Calculated properties

r2SCAN meta-GGA predicts that Al on Y's site next to a vacancy of O in cubic Y2O3 (space group Ia-3) (charge +2, on the Y site with 6 O at 2.25 to 2.33 Å) has a Q_Y (Bader, single atom at r = 3.4 Å from the defect centre) of 2.17 e, a Q_Y (Bader, single atom at r = 3.5 Å from the defect centre) of 2.17 e, a Q_O (Bader, single atom at r = 3.5 Å from the defect centre) of -1.47 e, a Q_Y (Bader, single atom at r = 3.7 Å from the defect centre) of 2.20 e, a mean Bader charge on 3 O atoms at 3.9 Å from the defect centre of -1.47 e and a Q_Y (Bader, single atom at r = 4.0 Å from the defect centre) of 2.21 e.